beta-gallium oxide, K(Ga), q = -2 defects on Ga(oct) sites at 1E20/cm³, excl. free-carrier scattering | r2SCAN + T-matrix and Boltzmann transport (remark: this method missed its lab check on dopants that give free carriers; the defect's scattering is probably a little low; the longest shear waves are probably too slow) | average phonon-defect scattering rate at 1 THz: 0.80 ns⁻¹
indium gallium zinc oxide (ZnInGaO4) (R3m), Sb(Zn), ordered structure, charge state +2, 1 unpaired electron, free-carrier scattering neglected, defect concentration 1 × 10²⁰ cm⁻³ | PBEsol (partly with r2SCAN force constants) + T-matrix and Boltzmann transport (remark: the same calculation in r2SCAN missed its lab check on dopants that give free carriers; the defect's scattering is probably a little low; leaves out scattering by the defect's spin or reorientation; the real, disordered material conducts heat much less well) | average phonon-defect scattering rate at 0.5 THz: 0.10 ns⁻¹ | average phonon-defect scattering rate at 1 THz: 2.3 ns⁻¹ | average phonon-defect scattering rate at 1.5 THz: 27 ns⁻¹ | average phonon-defect scattering rate at 2 THz: 130 ns⁻¹ | average phonon-defect scattering rate at 3 THz: 77 ns⁻¹ | average phonon-defect scattering rate at 4 THz: 70 ns⁻¹
bixbyite indium oxide, B(In), In site with C2 symmetry, +2 charge state, B off-center, free-carrier scattering neglected, defect concentration 1×10²⁰ cm⁻³ | HSE06 (partly with r2SCAN force constants) + T-matrix and Boltzmann transport (remark: the same calculation in r2SCAN missed its lab check on dopants that give free carriers; the defect's scattering is probably a little low) | average phonon-defect scattering rate at 0.5 THz: 0.14 ns⁻¹ | average phonon-defect scattering rate at 1 THz: 2.4 ns⁻¹ | average phonon-defect scattering rate at 1.5 THz: 14 ns⁻¹ | average phonon-defect scattering rate at 2 THz: 51 ns⁻¹ | average phonon-defect scattering rate at 3 THz: 130 ns⁻¹ | average phonon-defect scattering rate at 4 THz: 130 ns⁻¹